1. CdCl₆InK in P312: PET-MAD-S 1.6+D3(BJ) (machine-learned potential) bulk elastic modulus 20 GPa
2. CuRhTi₄ in P4/mmm: SevenNet-0 (machine-learned potential) bulk elastic modulus 140 GPa
3. Ni2Ir4GaAl in P4/mmm: MACE-MPA-0 (machine-learned potential) bulk elastic modulus 261 GPa
4. GeO₇Sr₃Ti in I4mm: rigid-ion Morse (force field) bulk elastic modulus 142 GPa
5. GeMg₂Ru₄Zr in P4/mmm: MACE-MPA-0 (machine-learned potential) bulk elastic modulus 157 GPa
6. AuPd₂W in R3̄m: PET-MAD-S 1.6 (machine-learned potential) bulk elastic modulus 168 GPa
7. HgInPS in R3m, on the lattice of HgInPSe: PET-OMat-S (machine-learned potential) bulk elastic modulus 38 GPa
8. C₂₆H₁₆Se₂ in P2/c: SevenNet-0+D3(BJ) (machine-learned potential) (remark: doubtful: it relaxed to a cell whose proportions differ from the given one's by over 8%) bulk elastic modulus 8 GPa
9. ordered Mg₀.₂₅Cd₀.₂₅Zn₀.₅S in R3m: PET-OMAD-S (machine-learned potential) bulk elastic modulus 65 GPa
10. Cs₂O₄ScY in P3̄m1: HSE06 bulk elastic modulus 92 GPa
11. GaMnIr2 in P4/mmm: r2SCAN bulk elastic modulus 239 GPa
12. Fe3Ni in P4/mmm: MACE-MPA-0 (machine-learned potential) bulk elastic modulus 184 GPa
13. B₅GaP₆ in P3m1: SevenNet-l3i5 (machine-learned potential) bulk elastic modulus 134 GPa
14. NiCl2 in P21/c: r2SCAN+rVV10 bulk elastic modulus 26 GPa [experiment: NiCl2 (R-3m): bulk modulus = 25.3 GPa]
15. Hf₃Se₂Te₄ in P3̄m1: rVV10 bulk elastic modulus 31 GPa
16. nitrosyl fluoride (NOF) in P2₁2₁2₁: r2SCAN+D3(BJ) (remark: doubtful: it relaxed to a cell whose proportions differ from the given one's by over 8%) bulk elastic modulus 9 GPa